Simulation summary

When Cd replacing Sn in rutile stannic oxide in P4_2/mnm (charge -1, spin 1/2, about C2h symmetry, nucleus: Sn with 6 O at 1.99 to 2.08 Å, 2.04 Å from the atom with the most spin, mean of 2 alike) is calculated with DD-PBE0 on HSE06 geometries, the spin-up minus spin-down electron count in the atom's Voronoi cell is -0.003 electrons.

When Hg replacing Si in 4H-carborundum (4H polytype, charge +1, spin 3/2, on the hexagonal site of Si, about C3v symmetry, nucleus: Si with 4 C at 1.86 to 1.88 Å, 1.86 Å from the atom with the most spin, mean of 3 alike, the higher in isotropic coupling's size of 2 such) is calculated with PBEsol on HSE06 geometries, the spin-up minus spin-down electron count in the atom's Voronoi cell is 0.013 electrons.

When a defect pair of the O vacancy and Sr replacing Hf in m-hafnium dioxide (charge +1, spin 1/2, on the O site with 3 Hf at a mean 2.08 Å, about C1 symmetry, nucleus: Sr with 7 O at 2.29 to 3.08 Å, part of the defect, 2.34 Å from the atom with the most spin) is calculated with DD-PBE0 on HSE06 geometries (remark: this charge is never the stable one), the spin-up minus spin-down electron count in the atom's Voronoi cell is 0.011 electrons.

We ran PBEsol on HSE06 geometries on a P antisite on the Ga site in gallium(III) phosphide (charge -1, spin 1/2, about C3v symmetry, nucleus: P with 1 P at 2.29 Å and 3 Ga at 2.35 to 2.36 Å, 2.29 Å from the atom with the most spin, mean of 3 alike) and found that its spin-up minus spin-down electron count in the atom's Voronoi cell is 0.109 electrons.

We ran HSE06 on a defect pair of Sc replacing Zr and Cl replacing O in monoclinic zirconium oxide in P2_1/c (charge -1, spin 1/2, on the O site with 3 Zr at a mean 2.09 Å, about C1 symmetry, nucleus: Zr with 7 O at 2.07 to 2.28 Å, 3.14 Å from the atom with the most spin) and found that its spin-up minus spin-down electron count in the atom's Voronoi cell is 0.175 electrons, its spin-up minus spin-down s occupation in the atom's PAW sphere is 0.014 electrons, its site-projected net spin of p character (PAW sphere) is 0.001 electrons, its atomic d spin population ρd (PAW sphere) is 0.122 electrons and its f component of the site's PAW-sphere spin magnetisation is 0.001 electrons.

We ran HSE06 on a defect pair of Y replacing Al and C replacing Al in sapphire (aluminium oxide) (charge 0, spin 1/2, about C1 symmetry, nucleus: Al with 6 O at 1.78 to 2.18 Å, 3.16 Å from the atom with the most spin, mean of 2 alike) and found that its spin-up minus spin-down electron count in the atom's Voronoi cell is 0.007 electrons, its spin-up minus spin-down s occupation in the atom's PAW sphere is 0.002 electrons, its site-projected net spin of p character (PAW sphere) is 0.002 electrons and its atomic d spin population ρd (PAW sphere) is 0.001 electrons.

When a defect pair of an O antisite on the N site and B replacing Si in sinoite (disilicon dinitride oxide) (charge +1, spin 1/2, about C1 symmetry, nucleus: Si with 1 O at 1.60 Å and 3 N at 1.69 to 1.82 Å, 1.82 Å from the atom with the most spin) is calculated with DD-PBE0 on HSE06 geometries, the spin-up minus spin-down electron count in the atom's Voronoi cell is -0.006 electrons.

We ran PBEsol on HSE06 geometries on Nb replacing Si in β-trisilicon tetranitride (charge -1, spin 1, about Cs symmetry, nucleus: Si with 4 N at 1.69 to 1.75 Å, 3.34 Å from the atom with the most spin, mean of 2 alike) and found that its spin-up minus spin-down electron count in the atom's Voronoi cell is 0.011 electrons.

We ran PBEsol on HSE06 geometries on a defect pair of Hf replacing Ga and Ca replacing Ga in monoclinic gallia (charge +1, spin 1/2, on the Ga site with 6 O at a mean 2.00 Å and the Ga site with 6 O at a mean 2.00 Å, about C1 symmetry, nucleus: Hf with 6 O at 1.96 to 2.16 Å, part of the defect, 5.16 Å from the atom with the most spin) and found that its spin-up minus spin-down electron count in the atom's Voronoi cell is 0.000 electrons.

We ran HSE06 on a defect pair of B replacing Si and B replacing Si in zircon-type hafnium orthosilicate (charge -1, spin 1/2, about C1 symmetry, nucleus: Si with 4 O at 1.62 to 1.63 Å, 3.21 Å from the atom with the most spin) (remark: this charge is never the stable one) and found that its spin-up minus spin-down electron count in the atom's Voronoi cell is 0.000 electrons.

When Au on Si's site next to Sn on Si's site in diamond cubic Si in Fd-3m (charge +1, spin 1, about C3v symmetry, nucleus: Si with 4 Si at 2.35 to 2.36 Å, 7.72 Å from the atom with the most spin, mean of 6 alike) is calculated with HSE06 (remark: the ground state is unsure), the spin-up minus spin-down electron count in the atom's Voronoi cell is 0.014 electrons, the spin-up minus spin-down s occupation in the atom's PAW sphere is 0.001 electrons, the site-projected net spin of p character (PAW sphere) is 0.006 electrons and the atomic d spin population ρd (PAW sphere) is 0.001 electrons.

We ran PBEsol on HSE06 geometries on a defect pair of N replacing O and Al replacing Zr in hafnium zirconate in Pc (polar orthorhombic phase, Hf and Zr in alternate (001) planes, charge +1, spin 1/2, on the O site with 1 Hf and 2 Zr at a mean 2.11 Å, about C1 symmetry, nucleus: Hf with 6 O at 2.03 to 2.20 Å and 1 N at 2.34 Å, 2.34 Å from the atom with the most spin) and found that its spin-up minus spin-down electron count in the atom's Voronoi cell is -0.007 electrons.

When a defect pair of Zr replacing Y and Zr replacing Y in C-type yttrium(III) oxide (charge -1, spin 1/2, on the Y site with 6 O at a mean 2.28 Å and the Y site with 6 O at a mean 2.28 Å, about C1 symmetry, nucleus: Zr with 6 O at 2.16 to 2.26 Å, part of the defect and with the most spin) is calculated with r2SCAN on HSE06 geometries, the spin-up minus spin-down electron count in the atom's Voronoi cell is 0.439 electrons.

We ran r2SCAN on HSE06 geometries on a defect pair of H at an interstitial site and the O vacancy in zircon (ZrSiO4) (charge -2, spin 1/2, about C1 symmetry, nucleus: Si with 3 O at 1.70 to 1.72 Å, 2.75 Å from the atom with the most spin) and found that its spin-up minus spin-down electron count in the atom's Voronoi cell is 0.057 electrons.

We ran HSE06 on Sc on La's site in hexagonal La2O3 in P-3m1 (charge +1, spin 1/2, about Cs symmetry, nucleus: La with 7 O at 2.33 to 2.77 Å, 2.77 Å from the atom with the most spin, mean of 2 alike) and found that its spin-up minus spin-down electron count in the atom's Voronoi cell is -0.005 electrons, its site-projected net spin of p character (PAW sphere) is -0.001 electrons and its atomic d spin population ρd (PAW sphere) is -0.002 electrons.

We ran PBEsol on HSE06 geometries on Ni replacing Si in zinc-blende SiGe in F-43m (an ordered alloy, charge +1, spin 1/2, about C3v symmetry, nucleus: Si with 4 Ge at 2.40 to 2.41 Å, 3.91 Å from the atom with the most spin, mean of 3 alike) (remark: sensitive to the k-mesh) and found that its spin-up minus spin-down electron count in the atom's Voronoi cell is 0.022 electrons.

We ran r2SCAN on HSE06 geometries on Ta replacing Ga in gallium(III) arsenide (charge 0, spin 1, about Td symmetry, nucleus: Ga with 4 As at 2.45 to 2.46 Å, 4.04 Å from the atom with the most spin, mean of 12 alike) and found that its spin-up minus spin-down electron count in the atom's Voronoi cell is 0.023 electrons.

When Pd replacing Ti in tetragonal strontium titanium oxide in I4/mcm (charge -1, spin 1/2, about C1 symmetry, nucleus: Pd with 6 O at 1.99 to 2.13 Å, part of the defect and with the most spin) is calculated with DD-PBE0 on HSE06 geometries (remark: some of the distortion may be the host's own), the spin-up minus spin-down electron count in the atom's Voronoi cell is 0.614 electrons.

When Pd replacing Ga in gallium(III) nitride (charge -1, spin 1, about Cs symmetry, nucleus: Pd with 4 N at 2.14 to 2.16 Å, part of the defect and with the most spin) is calculated with r2SCAN on HSE06 geometries, the spin-up minus spin-down electron count in the atom's Voronoi cell is 1.128 electrons.

We ran HSE06 on a defect pair of a substitutional S impurity and a substitutional Mg impurity in carbon in Fd-3m (charge -1, spin 1/2, about Cs symmetry, nucleus: S with 3 C at 1.71 to 1.84 Å and 1 Mg at 2.12 Å, part of the defect and with the most spin) (remark: this charge is never the stable one; probably depends on the cell's size) and found that its spin-up minus spin-down electron count in the atom's Voronoi cell is 0.249 electrons, its spin-up minus spin-down s occupation in the atom's PAW sphere is 0.008 electrons, its site-projected net spin of p character (PAW sphere) is 0.127 electrons and its atomic d spin population ρd (PAW sphere) is 0.055 electrons.

We ran PBEsol on HSE06 geometries on a substitutional Ag impurity in germanium (at the measured lattice, charge -2, spin 1/2, about Cs symmetry, nucleus: Ge with 4 Ge at 2.44 to 2.46 Å, 2.44 Å from the atom with the most spin, mean of 2 alike) (remark: probably depends on the cell's size; sensitive to the k-mesh) and found that its spin-up minus spin-down electron count in the atom's Voronoi cell is 0.028 electrons.

When a defect pair of Na replacing Mg and B replacing Mg in magnesia (charge +1, spin 1/2, about C1 symmetry, nucleus: Mg with 6 O at 2.02 to 2.12 Å, 2.11 Å from the atom with the most spin) is calculated with r2SCAN on HSE06 geometries, the spin-up minus spin-down electron count in the atom's Voronoi cell is 0.002 electrons.